Task: estimate the r²SCAN result for Cd₄EuBa in P6/mmm.
Answer: n(Ba 5p) per atom summed over filled states 6.0, mean energy of the filled barium 5p states measured from the Fermi level -14.29 eV, n(Eu 5d) per atom summed over filled states 2.6, mean energy of the filled europium 5d states measured from the Fermi level -1.88 eV, n(Eu 4f) per atom summed over filled states 6.9 and mean energy of the filled europium 4f states measured from the Fermi level -0.44 eV

Task: estimate the r²SCAN+U+rVV10 result for TiNaRb₂Br₆ in C2/m.
Answer: saturation magnetisation μ_0M_s 0.037 T